First-principles data

Compound & Symmetry & Functional & Result \\
\hline
double perovskite Sr$_2$DyNbO$_6$ & - & r2SCAN meta-GGA & maximum phonon wavenumber 784 cm-1; arithmetic mean of the phonon frequencies 296 cm-1; T$_D$ derived from the average phonon frequency 567 K; largest phonon band gap 140 cm-1; zero-point energy 55.0 meV per atom; specific heat c$_v$ at 298 K 0.389 J g⁻¹ K⁻¹ \\
monoclinic KMn(CN)$_3$ & P2$_1$/c & r2SCAN meta-GGA & maximum phonon wavenumber 2106 cm-1; arithmetic mean of the phonon frequencies 503 cm-1; T$_D$ derived from the average phonon frequency 966 K; largest phonon band gap 1431 cm-1; zero-point energy 93.6 meV per atom; specific heat c$_v$ at 298 K 0.845 J g⁻¹ K⁻¹ \\
monoclinic hafnium tetrafluoride & P2$_1$/c & r2SCAN meta-GGA & maximum phonon wavenumber 664 cm-1; arithmetic mean of the phonon frequencies 304 cm-1; T$_D$ derived from the average phonon frequency 583 K; largest phonon band gap 69 cm-1; zero-point energy 56.5 meV per atom; specific heat c$_v$ at 298 K 0.402 J g⁻¹ K⁻¹ \\
orthorhombic SbO(AsO$_4$) & P2$_1$2$_1$2$_1$ & r2SCAN meta-GGA & maximum phonon wavenumber 959 cm-1; highest longitudinal-optic mode frequency at the Brillouin zone centre 959 cm-1; arithmetic mean of the phonon frequencies 427 cm-1; T$_D$ derived from the average phonon frequency 818 K; largest phonon band gap 155 cm-1; zero-point energy 79.3 meV per atom \\